crystal & space group & case & theory & result \\
\hline
AgTlBr2Cl2 & Cm, no. 8 & - & HSE06+D3 & me* 0.47 m_0 \\
AgTeS2 & Pmn21, no. 31 & under 1 GPa & DFT (r2SCAN) & D(E) averaged from about 0.2 eV below to about 0.2 eV above EF 0.191 states/eV per atom \\